DFT results

r2SCAN on r2SCAN+rVV10 geometries run on bare Ir(111), F atom (bonded to C; one of 3 alike) of intact adsorbed CF3, coverage 0.98 per nm² finished: initial-state Bader charge of F (no core hole) = -0.67 e, atoms-in-molecules (AIM) charge on F with the core vacancy present and its charge counted = 0.03 e, adsorbate Bader electron gain in the core-hole state (overstates charge transfer) = 0.44
r2SCAN+rVV10 run on SiMe3(NHSiMe3) adsorbed on bare monoclinic HfO2(-111), associative (non-dissociative) adsorption at 0.76 nm⁻² (remark: at best metastable, as a reacted form is lower in r2SCAN+rVV10) finished: shortest bond length between an N atom of the adsorbate and an Hf atom of the surface = 2.51 Å, largest change in Si-N bond length on adsorption = 0.069 Å, largest change in N-H bond length on adsorption = 0.021 Å
LAK on r2SCAN geometries run on low-density non-crystalline InGaZnO4 (mass density 4.75 g/cm³), O atom (bonded to 1 In, 1 Ga and 1 Zn; 3.41 Å from the defect) at an O vacancy holding one H (charge -1; as H on metal; the missing O was bonded to 2 In and 1 Ga; nearest metals Ga at 1.6 Å, In at 2.3 Å, Ga at 3.3 Å, In at 3.6 Å and In at 3.7 Å) (remark: such values missed their lab check; a learned potential made the glass; metals trap two of the electrons, and in HSE06 such forms are almost never as stable as charge +1) finished: ¹⁷O C_Q = 4.43 MHz
rev-vdW-DF2 run on single Fe atom on unsupported 1H-phase TaS2 monolayer with one substitutional O at an upper-face S site, at the first-order saddle point of the penetration path (remark: the path crosses beside the opening) finished: deformation energy of the sheet = 3.08 eV
r2SCAN+rVV10 run on FE BaTiO3 (tetragonal, P4mm, (001) orientation) between the Ni-terminated faces of two NiAl(001) electrodes shorted together, 16 cation planes thick, ending in TiO2 below and BaO above, CsCl-type NiAl strained to fit the film, abrupt single-domain model, polarized toward the top interface, reached by spontaneous reversal from the opposite polarity, at the interface that the polarization points away from (remark: not checked against measurements) finished: areal density of contacts between oxygen in the film and nickel in the electrode = 12.7 per nm², minimum d(O–Ni) across the interface (film O, electrode Ni) = 1.89 Å, average O(film)–Ni(electrode) contact distance = 1.89 Å, areal density of contacts between titanium in the film and nickel in the electrode = 25.4 per nm², minimum d(Ti–Ni) across the interface (film Ti, electrode Ni) = 2.82 Å, average Ti(film)–Ni(electrode) contact distance = 2.82 Å
HSE06 (partly with r2SCAN force constants) + T-matrix and Boltzmann transport run on 3C-SiC, substitutional Ti impurity at the Si site, neutral point defects, number density 1·10²⁰ cm⁻³ (remark: the same calculation in r2SCAN missed its lab check; from a small supercell, whose images affect the defect strongly) finished: average phonon-defect scattering rate at 2 THz due to the mass difference only = 0.035 ns⁻¹, average phonon-defect scattering rate at 3 THz due to the mass difference only = 0.20 ns⁻¹, average phonon-defect scattering rate at 4 THz due to the mass difference only = 0.79 ns⁻¹, average phonon-defect scattering rate at 6 THz due to the mass difference only = 8.1 ns⁻¹, average phonon-defect scattering rate at 8 THz due to the mass difference only = 53 ns⁻¹, average phonon-defect scattering rate at 12 THz due to the mass difference only = 32 ns⁻¹
rev-vdW-DF2 run on splitting of surface-bound CH3CHC into surface-bound CH2CHC and one hydrogen adatom on the (001) face of beta-Mo2N terminated by molybdenum and nitrogen (remark: this method missed its lab check) finished: intrinsic activation energy of the surface step, from the adsorbed reactant = 0.74 eV
transition-state theory on rev-vdW-DF2//r2SCAN+rVV10 run on model native oxide of W: a-WO3, 4.1 OH nm⁻², reaction pyridine → C5H4N* + H* (by C-H scission), 1.46 nm² periodic slab, gas held at 10 Pa (remark: this method missed its lab check on sticking probabilities; a lower path may exist; one patch of a glass that a learned potential made; the product can fall back, so it assumes a further step that takes 1 s; with estimated vibrations) finished: common logarithm of the net per-site reaction rate in s⁻¹ at 150 °C, competition from other reactions ignored = -19.8, common logarithm of the net per-site reaction rate in s⁻¹ at 250 °C, competition from other reactions ignored = -18.4, common logarithm of the net per-site reaction rate in s⁻¹ at 350 °C, competition from other reactions ignored = -17.4, common logarithm of the net per-site reaction rate in s⁻¹ at 450 °C, competition from other reactions ignored = -16.7
r²SCAN run on amorphous 2:3:1 indium-gallium-zinc oxide, O atom (bonded to 1 In and 3 Ga at 2.01 to 2.18 Å), melt-quench model no. 1, without defects (remark: such values missed their lab check; a learned potential made the glass) finished: ¹⁷O C_Q = -2.59 MHz, asymmetry parameter of the nuclear quadrupole interaction = 0.81
HSE06 ΔSCF on r2SCAN+rVV10 geometries run on hydroxylated α-cristobalite SiO2(101) (single silanols, 4.9 OH/nm²), Si atom (in a molecule with no bond to the surface; bonded to N and 3 C) of intact adsorbed SiMe3(NEt2), surface concentration Γ = 0.61 nm⁻² (remark: not checked against measurements) finished: core-level Si 2p3/2 binding-energy shift (relative to Si bonded to N and 3 C in gaseous SiMe3(NEt2)) = 0.18 eV
PBE0-D3(BJ)//ωB97X-D3(BJ) run on ligand redistribution RhH(CO)4(g) + SiH2Cl2(g) → RhCl(CO)4(g) + SiH3Cl(g) (remark: not checked against measurements) finished: enthalpy of reaction at 298 K = 93.6 kJ mol⁻¹
GGA-PBEsol run on m-ZrO2, Ti hopping between interstitial positions, path: the lowest for long-range travel along one line, charge +4 (remark: a rival form or path lies close; not checked against measurements) finished: pressure derivative of the migration barrier, dE_m/dP = 4.6 Å3, dE_m/dε for in-plane biaxial strain, (001) plane (ε > 0 in tension) = -18 meV/%, dE_m/dε (uniaxial stress ∥ [100], tensile ε > 0) = 31 meV/%
r2SCAN-D4//ωB97X-D3(BJ) run on OH⁺ + Cr + 2e⁻ fragmentation channel of gas-phase Cr(OH) under electron ionization (remark: not checked against measurements) finished: thermodynamic energy threshold E_thr at 0 K = 16.61 eV
HSE06 on r2SCAN+rVV10 geometries run on a (001) superlattice of perovskite SrTiO3 and CaHfO3, 1 and 1 cation planes in turn, stress-free (remark: not checked against measurements) finished: total energy minus the combined energy of 0.5 SrTiO3 and 0.5 CaHfO3, each in the perovskite structure = 126.1 meV per formula unit
r²SCAN run on amorphous 10:1:1 indium-gallium-zinc oxide, O atom (bonded to 3 In and 1 Ga; 2.61 Å from the defect) at an O vacancy (charge +2; the missing O was bonded to 3 In; nearest metals In at 1.9 Å, In at 2.2 Å, In at 2.6 Å, In at 3.5 Å and In at 3.7 Å) (remark: not checked against measurements; a learned potential made the glass; the structure isn't a minimum in HSE06; includes a lasting rearrangement of the glass; without the cell's charged background, about 0.2 eV higher per unit of positive charge; with the core hole its sign may differ) finished: initial-state oxygen 1s core-electron binding energy minus its mean value in the film without defects = 0.22 eV, initial-state O 1s core-level binding energy shift relative to the same atom in the defect-free structure = 0.39 eV
optB86b-vdW run on a 5-layer stack of WS2 in AbA BcB AbA BcB CbC stacking, sites lettered from the bottom, anions in capitals (remark: not checked against measurements) finished: computed band-gap energy = 1.11 eV
PBE0-D3(BJ)//ωB97X-D3(BJ) run on gaseous acac, name: the neutral radical of the acetylacetonato ligand (remark: this method's mean absolute error is over its lab check's limit) finished: adiabatic electron affinity (AEA) = 2.69 eV
optB88-vdW//rev-vdW-DF2 run on splitting of adsorbed BH2N(C(CH3)(NCH3))(CH3) into surface-bound BH2 and N,N'-dimethylacetamidinate fragments on the (111) face of rhodium, Me-amd: N,N'-dimethylacetamidinate (remark: the same calculation in rev-vdW-DF2 missed its lab check) finished: intrinsic activation energy of the surface step, from the adsorbed reactant = 0.74 eV, apparent activation energy relative to the gas-phase reactant = -1.95 eV
r2SCAN+rVV10 run on clean p(2×2) Si(100) with tilted (buckled) surface dimers and adsorbed Cl2, coverage 0.85 per nm², reacted: split into 2 × Cl (on Si), 1 Cl-Cl bond opened finished: shortest bond length between an Cl atom of the adsorbate and an Si atom of the surface = 2.07 Å
r²SCAN run on amorphous In-Zn oxide (In:Zn = 2:1), Zn atom (neighbours O at 2.03, 2.04, 2.08 and 2.20 Å; H at 1.74 Å; nearest metal Zn at 2.87 Å; 1.74 Å from the defect) at an O vacancy holding one H (charge +1; as H on metal; the missing O was bonded to 2 In and 2 Zn; nearest metals In at 2.1 Å, Zn at 2.2 Å, Zn at 2.6 Å, In at 2.6 Å and Zn at 3.3 Å) (remark: not checked against measurements; a learned potential made the glass; without the cell's charged background, about 0.2 eV higher per unit of positive charge; with the core hole its sign may differ) finished: initial-state zinc 1s core-electron binding energy minus its mean value in the film without defects = 0.30 eV, initial-state Zn 1s core-level binding energy shift relative to the same atom in the defect-free structure = 0.36 eV
B2GP-PLYP-D3(BJ)//ωB97X-D3(BJ) run on loss of OH from HONO to give NO in the gas phase, parent molecule: nitrous acid (remark: not checked against measurements) finished: D_0 = 1.92 eV
GGA-PBEsol run on Cl substituting for Ti at the (113) twin boundary in C54 TiSi2, one solute atom per 0.72 nm², with a the shortest axis and c the longest (remark: not checked against measurements; the solute relaxes over 1 Å off that site) finished: solute segregation energy to the energetically preferred site from a substitutional site in bulk TiSi2 (negative if bound) = -2.83 eV
HSE run on HfO2 in the polar orthorhombic phase (space group Pca2_1, No. 29) with uncompensated V_O on 4.69% of O sites, relaxed lattice, Hf32O61 simulation cell (remark: not checked against measurements) finished: a = 5.243 Å, lattice parameter b = 5.030 Å, cell length c = 5.036 Å
HSE run on α-GeSe (space group Pnma), substitutional Br impurity at the Se site (remark: a charge may not be stable; this method missed its lab check) finished: E(−1/+1) - E_VBM = 1.27 eV, E_CBM - E(−1/+1) = 0.10 eV